r2SCAN+rVV10 gives (dimethylamino)dimethyl(3,3,3-trifluoropropyl)silane adsorbed on clean Ru(0001) (in-plane cell area 1.01 nm²) a shortest distance from the molecule's N to the surface's Ru of 2.35 Å, an elongation of the molecule's most stretched Si-N bond on adsorption of 5 % and a net Bader charge of the adsorbed molecule of -0.02 e.